At the r2SCAN level, cubic SrTl [Pm-3m] shows a computed bandgap energy of 0.0 eV.
At the HSE06 level, cubic CuBC4N4 (copper(I) tetracyanoborate) [P-43m] shows a computed bandgap energy of 4.8 eV.
According to HSE06, monoclinic Rb3Pb2USe6 [C2/m] has a computed bandgap energy of 1.9 eV.
According to HSE06, orthorhombic Rb2NbPdS4 [Fddd] has a computed bandgap energy of 1.1 eV.